Computed values

Compound, Space group, Theory, Remark, Net magnetic moment [μB/atom]
Ta3PbTlTeO10F2, P2_12_12_1, r2SCAN, -, 0.00
EuBaF4, R-3m, r2SCAN, the magnetic order is undecided, 1.17
RhOsHf2, P4/mmm, r2SCAN, -, 0.00
InKSb3P, Pnma, r2SCAN, -, 0.00
Fe2AgSe3, Pnma, r2SCAN, -, 0.00
LiIrTe, P63/mmc, r2SCAN+rVV10, -, 0.00
HfPbCl6, P4_2/m, r2SCAN+rVV10, -, 0.00
Al4As2S3, Cc, r2SCAN+rVV10, -, 0.00
Fe2TaSi, Fm-3m, r2SCAN, -, 0.00
BeCaAsP, P2_1/m, r2SCAN, -, 0.00
ZnLu3As3Te, I-43m, r2SCAN, -, 0.00
WO5Se, P2_1/c, r2SCAN+D4, -, 0.00